- bromellite (BeO), Li_{Be}-Vac_{O} pair, in its lowest form at each charge: DD-r2SCAN (remark: not checked against measurements) relaxation volume (charge +1, Fermi level at the valence band top) 6.9 Å³, relaxation volume (charge +1, Fermi level at the conduction band bottom) 15.0 Å³, slope of the formation energy with tensile biaxial strain in the (001) plane (charge +1, Fermi level at the valence band top) -138 meV/%, slope of the formation energy with tensile strain under uniaxial stress along [100] (charge +1, Fermi level at the valence band top, minimum over orientations) -75 meV/%, slope of the formation energy with tensile strain under uniaxial stress along [100] (charge +1, Fermi level at the valence band top, maximum over orientations) -41 meV/%
- wurtzite ZnO (#186), Ag_{Zn}-Na_{Zn} pair, in its lowest form at each charge: HSE (remark: not checked against measurements) relaxation volume (charge -1, Fermi level at the valence band top) 11.2 Å³, relaxation volume (charge -1, Fermi level at the conduction band bottom) 8.6 Å³, slope of the formation energy with tensile biaxial strain in the (001) plane (charge -1, Fermi level at the valence band top) -106 meV/%, slope of the formation energy with tensile strain under uniaxial stress along [100] (charge -1, Fermi level at the valence band top, minimum over orientations) -34 meV/%, slope of the formation energy with tensile strain under uniaxial stress along [100] (charge -1, Fermi level at the valence band top, maximum over orientations) -28 meV/%
- CaF2 (#225), Y_{Ca}-Vac_{F} pair, in its lowest form at each charge: DD-r2SCAN (remark: not checked against measurements) relaxation volume (charge -1, Fermi level at the valence band top) 9.2 Å³, relaxation volume (charge -1, Fermi level at the conduction band bottom) -2.2 Å³
- ZrSiO4 (#141), Mn_{i}, in the lowest form on its migration path: GGA-PBEsol (remark: not checked against measurements) relaxation volume (charge +3, Fermi level at the valence band top) 10.8 Å³, relaxation volume (charge +3, Fermi level at the conduction band bottom) 23.2 Å³
- zinc-blende CdTe, Cu_{Cd}, in its lowest form at each charge: HSE (remark: not checked against measurements) relaxation volume (charge -1, Fermi level at the valence band top) -22.8 Å³, relaxation volume (charge -1, Fermi level at the conduction band bottom) -36.6 Å³, slope of the formation energy with tensile biaxial strain in the (001) plane (charge -1, Fermi level at the valence band top) 40 meV/%, slope of the formation energy with tensile strain under uniaxial stress along [110] (charge -1, Fermi level at the valence band top) 20 meV/%
- α-quartz SiO2, F_{O}-Zr_{Si} pair, in its lowest form at each charge: DD-r2SCAN (remark: not checked against measurements) relaxation volume (charge -1, Fermi level at the valence band top) 32.8 Å³, relaxation volume (charge -1, Fermi level at the conduction band bottom) 12.1 Å³, slope of the formation energy with tensile biaxial strain in the (001) plane (charge -1, Fermi level at the valence band top) -146 meV/%, slope of the formation energy with tensile strain under uniaxial stress along [100] (charge -1, Fermi level at the valence band top, minimum over orientations) -123 meV/%, slope of the formation energy with tensile strain under uniaxial stress along [100] (charge -1, Fermi level at the valence band top, maximum over orientations) 2 meV/%
- 4H-SiC, Al_{Si}-C_{Si} pair, in its lowest form at each charge: HSE (remark: not checked against measurements) relaxation volume (charge 0) -6.3 Å³, slope of the formation energy with tensile biaxial strain in the (001) plane (charge 0) 174 meV/%, slope of the formation energy with tensile strain under uniaxial stress along [100] (charge 0, minimum over orientations) 51 meV/%, slope of the formation energy with tensile strain under uniaxial stress along [100] (charge 0, maximum over orientations) 101 meV/%
- rutile GeO2, Ag_{i}, in the lowest form on its migration path: GGA-PBEsol (remark: a rival form or path lies close; not checked against measurements) relaxation volume (charge +1, Fermi level at the valence band top) 20.6 Å³, relaxation volume (charge +1, Fermi level at the conduction band bottom) 28.8 Å³
- beta-Si3N4, Fe_{i}, in its lowest form at each charge: HSE (remark: not checked against measurements) relaxation volume (charge +1, Fermi level at the valence band top) 1.8 Å³, relaxation volume (charge +1, Fermi level at the conduction band bottom) 4.0 Å³
- MoP (P-6m2), interstitial O, most stable site, O next to 3 Mo and 6 P: r²SCAN (remark: rough, from a coarse k-mesh) relaxation volume 8.9 Å³
- cassiterite (SnO2), Al_{Sn}-Ta_{Sn} pair, in its lowest form at each charge: HSEsol (remark: not checked against measurements) relaxation volume (charge +1, Fermi level at the valence band top) -8.6 Å³, relaxation volume (charge +1, Fermi level at the conduction band bottom) -0.1 Å³
- β-Ga2O3, Zn_{Ga}-H_{i} pair, in its lowest form at each charge: HSE (remark: not checked against measurements) relaxation volume (charge +1, Fermi level at the valence band top) 6.8 Å³, relaxation volume (charge +1, Fermi level at the conduction band bottom) 14.2 Å³
- wurtzite AlN, Ge_{Al}-Zr_{Al} pair, in its lowest form at each charge: HSE (remark: not checked against measurements) relaxation volume (charge -1, Fermi level at the valence band top) 16.1 Å³, relaxation volume (charge -1, Fermi level at the conduction band bottom) 9.1 Å³, slope of the formation energy with tensile biaxial strain in the (001) plane (charge -1, Fermi level at the valence band top) -403 meV/%, slope of the formation energy with tensile strain under uniaxial stress along [100] (charge -1, Fermi level at the valence band top, minimum over orientations) -145 meV/%, slope of the formation energy with tensile strain under uniaxial stress along [100] (charge -1, Fermi level at the valence band top, maximum over orientations) -142 meV/%
- zinc-blende ZnS (#216), Cu_{Zn}-Vac_{Zn} pair, in the lowest form on its migration path: r²SCAN (remark: the pair may not be bound; an unsure charge correction; not checked against measurements) relaxation volume (charge -3, Fermi level at the valence band top) -11.0 Å³, relaxation volume (charge -3, Fermi level at the conduction band bottom) -39.1 Å³
- C (#227), B_{C}-Sn_{C} pair, in its lowest form at each charge: r²SCAN relaxation volume (charge +1, Fermi level at the valence band top) 17.1 Å³, relaxation volume (charge +1, Fermi level at the conduction band bottom) 17.9 Å³, slope of the formation energy with tensile biaxial strain in the (001) plane (charge +1, Fermi level at the valence band top) -860 meV/%, slope of the formation energy with tensile strain under uniaxial stress along [110] (charge +1, Fermi level at the valence band top, minimum over orientations) -493 meV/%, slope of the formation energy with tensile strain under uniaxial stress along [110] (charge +1, Fermi level at the valence band top, maximum over orientations) -356 meV/%
- MgO (Fm-3m), Li on Mg's site next to N on O's site, in its lowest form at each charge: r²SCAN (remark: not checked against measurements) relaxation volume (charge -1, Fermi level at the valence band top) 3.2 Å³, relaxation volume (charge -1, Fermi level at the conduction band bottom) -6.6 Å³
- HfZrO4 (Pc), Ga on Hf's site next to Ti on Hf's site, an ordered alloy, in its lowest form at each charge: r²SCAN (remark: not checked against measurements) relaxation volume (charge -1, Fermi level at the valence band top) -2.4 Å³, relaxation volume (charge -1, Fermi level at the conduction band bottom) -4.5 Å³, slope of the formation energy with tensile biaxial strain in the (001) plane (charge -1, Fermi level at the valence band top) 24 meV/%, slope of the formation energy with tensile strain under uniaxial stress along [100] (charge -1, Fermi level at the valence band top) -16 meV/%
- HfO2 (#29), Mg_{Hf}-Ta_{Hf} pair, in its lowest form at each charge: HSE (remark: not checked against measurements) relaxation volume (charge -1, Fermi level at the valence band top) -1.7 Å³, relaxation volume (charge -1, Fermi level at the conduction band bottom) -3.1 Å³, slope of the formation energy with tensile biaxial strain in the (001) plane (charge -1, Fermi level at the valence band top) 52 meV/%, slope of the formation energy with tensile strain under uniaxial stress along [100] (charge -1, Fermi level at the valence band top) 28 meV/%
- α-Al2O3, Ir_{i}, in its lowest form at each charge: r²SCAN (remark: the same atoms are lower as another defect; not checked against measurements) relaxation volume (charge +3, Fermi level at the valence band top) 20.4 Å³, relaxation volume (charge +3, Fermi level at the conduction band bottom) 44.3 Å³, slope of the formation energy with tensile biaxial strain in the (001) plane (charge +3, Fermi level at the valence band top) -46 meV/%, slope of the formation energy with tensile strain under uniaxial stress along [100] (charge +3, Fermi level at the valence band top) -16 meV/%
- cubic Y2O3 (Ia-3), Al on Y's site next to Zr on Y's site, in its lowest form at each charge: HSE (remark: not checked against measurements) relaxation volume (charge +1, Fermi level at the valence band top) -15.4 Å³, relaxation volume (charge +1, Fermi level at the conduction band bottom) -10.8 Å³, slope of the formation energy with tensile biaxial strain in the (001) plane (charge +1, Fermi level at the valence band top, minimum over orientations) 128 meV/%, slope of the formation energy with tensile biaxial strain in the (001) plane (charge +1, Fermi level at the valence band top, maximum over orientations) 163 meV/%, slope of the formation energy with tensile strain under uniaxial stress along [110] (charge +1, Fermi level at the valence band top, minimum over orientations) -20 meV/%, slope of the formation energy with tensile strain under uniaxial stress along [110] (charge +1, Fermi level at the valence band top, maximum over orientations) 123 meV/%
- baddeleyite (ZrO2), La_{Zr}-Vac_{O} pair, in its lowest form at each charge: r²SCAN (remark: not checked against measurements) relaxation volume (charge -1, Fermi level at the valence band top) 9.7 Å³, relaxation volume (charge -1, Fermi level at the conduction band bottom) 9.6 Å³, slope of the formation energy with tensile biaxial strain in the (001) plane (charge -1, Fermi level at the valence band top) -179 meV/%, slope of the formation energy with tensile strain under uniaxial stress along [100] (charge -1, Fermi level at the valence band top) -74 meV/%
- bcc Fe (Im-3m), Ge on Fe's site: GGA-PBEsol (remark: the same calculation in RPBE missed its lab check) relaxation volume 2.1 Å³, slope of the formation energy with tensile biaxial strain in the (110) plane -37 meV/%, slope of the formation energy with tensile strain under uniaxial stress along [100] -9 meV/%
- zinc-blende GaP (#216), Sb_{Ga}, in its lowest form at each charge: HSE (remark: not checked against measurements) relaxation volume (charge +1, Fermi level at the valence band top) 15.5 Å³, relaxation volume (charge +1, Fermi level at the conduction band bottom) 12.3 Å³, slope of the formation energy with tensile biaxial strain in the (001) plane (charge +1, Fermi level at the valence band top) -97 meV/%, slope of the formation energy with tensile strain under uniaxial stress along [110] (charge +1, Fermi level at the valence band top) -47 meV/%
- bixbyite In2O3 (Ia-3), Ga on In's site next to interstitial O, in its lowest form at each charge: r²SCAN (remark: not checked against measurements) relaxation volume (charge +1, Fermi level at the valence band top) 1.0 Å³, relaxation volume (charge +1, Fermi level at the conduction band bottom) 6.5 Å³
- alpha-GaN, Cd_{Ga}-Vac_{N} pair, in its lowest form at each charge: HSE (remark: not checked against measurements) relaxation volume (charge +2, Fermi level at the valence band top) 15.3 Å³, relaxation volume (charge +2, Fermi level at the conduction band bottom) 27.5 Å³, slope of the formation energy with tensile biaxial strain in the (001) plane (charge +2, Fermi level at the valence band top) -330 meV/%, slope of the formation energy with tensile strain under uniaxial stress along [100] (charge +2, Fermi level at the valence band top, minimum over orientations) -145 meV/%, slope of the formation energy with tensile strain under uniaxial stress along [100] (charge +2, Fermi level at the valence band top, maximum over orientations) -96 meV/%
- IrO2 (P42/mnm), N migration by the interstitial mechanism, at rest N takes a site of O and pushes that atom out, at the highest saddle for diffusion in three dimensions, N next to 2 O and 2 Ir: r²SCAN (remark: rough, from a coarse k-mesh) relaxation volume 5.3 Å³
- Cu2Al3 (P-3m1), Cl at a vacancy of Cu near Cu on Al's site, replacing one 1a Al atom: r²SCAN relaxation volume (180-site supercell) 13.7 Å³, distance from the defect atom to the nearest Al atom 2.18 Å
- zinc-blende AlAs (F-43m), interstitial Si, in the lowest form on its migration path: GGA-PBEsol (remark: not checked against measurements) relaxation volume (charge +2, Fermi level at the valence band top) 11.9 Å³, relaxation volume (charge +2, Fermi level at the conduction band bottom) 4.4 Å³
- BN (F-43m), C on B's site next to Mg on B's site, in its lowest form at each charge: HSE (remark: not checked against measurements) relaxation volume (charge +1, Fermi level at the valence band top) 8.5 Å³, relaxation volume (charge +1, Fermi level at the conduction band bottom) 9.0 Å³, slope of the formation energy with tensile biaxial strain in the (001) plane (charge +1, Fermi level at the valence band top, minimum over orientations) -374 meV/%, slope of the formation energy with tensile biaxial strain in the (001) plane (charge +1, Fermi level at the valence band top, maximum over orientations) -312 meV/%, slope of the formation energy with tensile strain under uniaxial stress along [110] (charge +1, Fermi level at the valence band top, minimum over orientations) -197 meV/%, slope of the formation energy with tensile strain under uniaxial stress along [110] (charge +1, Fermi level at the valence band top, maximum over orientations) -146 meV/%
- diamond cubic Si (#227), Te_{Si}-Zn_{Si} pair, in its lowest form at each charge: r²SCAN relaxation volume (charge 0) 13.7 Å³, slope of the formation energy with tensile biaxial strain in the (001) plane (charge 0) -105 meV/%, slope of the formation energy with tensile strain under uniaxial stress along [110] (charge 0, minimum over orientations) -54 meV/%, slope of the formation energy with tensile strain under uniaxial stress along [110] (charge 0, maximum over orientations) -44 meV/%
- ZB InP, Be_{In}-Mg_{In} pair, in its lowest form at each charge: HSE relaxation volume (charge 0) -10.5 Å³, slope of the formation energy with tensile biaxial strain in the (001) plane (charge 0, minimum over orientations) 10 meV/%, slope of the formation energy with tensile biaxial strain in the (001) plane (charge 0, maximum over orientations) 106 meV/%, slope of the formation energy with tensile strain under uniaxial stress along [110] (charge 0, minimum over orientations) -1 meV/%, slope of the formation energy with tensile strain under uniaxial stress along [110] (charge 0, maximum over orientations) 70 meV/%
- HfN (Fm-3m), P migration by the interstitial mechanism, at rest P takes a site of N and pushes that atom out, at the highest saddle for diffusion in three dimensions, P next to 2 N and 2 Hf: r²SCAN (remark: rough, from a coarse k-mesh) relaxation volume 22.8 Å³